DFT results

* CuY3O (Cmcm, No. 63): MACE-MPA-0 (machine-learned potential) volume 20.5 Å³ per atom
* Pt4Ni2Fe (Immm, No. 71): MS-PBEl (remark: doubtful: it includes the strain energy of another functional's geometry) energy of mixing from FeNi6 and FePt6 in the Immm structure -96.81 meV/atom